## hexagonal Zr5CSb3 in P63/mcm, Ti at the Zr position (17-fold site), 1 in 20
vdW-DF-cx results
density of states within about 0.4 eV of the Fermi energy: 0.558 states/eV per atom

## trigonal TiSi4TaC6 in P3m1, P at the Si position (site 1 of 4), 1 in 16
HSE06 results
density of states within about 0.4 eV of the Fermi energy: 0.119 states/eV per atom

## orthorhombic LaYRh4Si4 in Cmmm, Ni at the Si position (site 1 of 2), 1 in 12
HSE06 results
density of states within about 0.4 eV of the Fermi energy: 0.334 states/eV per atom

## orthorhombic Ca3Cu2O5 in Immm, neutral vacancy on the Cu sublattice, 50-atom cell
r2SCAN-L results
density of states within about 0.4 eV of the Fermi energy: 0.177 states/eV per atom